First-principles data

MoCl5 adsorbed on Ge(100)-(2×1), with one H on each dimer atom, coverage 0.78 per nm², intact / r²SCAN+rVV10 (remark: the gap nearly closes, so it's sensitive to the cell and method) / adsorption-induced deformation energy of the surface: 0.14 eV / E(adsorbate in adsorbed geometry) − E(relaxed free adsorbate): 0.34 eV / interaction energy of the deformed adsorbate and surface: -1.40 eV / non-local dispersion part of the adsorption energy: -0.49 eV / ΔZPE of adsorption: 0.01 eV / highest harmonic wavenumber of the adsorbate: 397 1/cm
atomic N adsorbed on diamond(111), with one H on each top C atom, θ = 1.14 nm⁻² / r²SCAN+rVV10 (remark: at best metastable, as a reacted form is lower in r2SCAN+rVV10) / adsorption-induced deformation energy of the surface: 0.00 eV / interaction energy of the deformed adsorbate and surface: -0.10 eV / non-local dispersion part of the adsorption energy: -0.06 eV / ΔZPE of adsorption: 0.01 eV